We ran DFT (r2SCAN) on AlNbC$_{2}$ (No. 166) and found that its resistivity–mean free path product in the basal plane is 17.04 10⁻¹⁶ Ω m² and its c-axis resistivity scaling figure of merit (ρ$_{0λ}$) is 19.56 10⁻¹⁶ Ω m².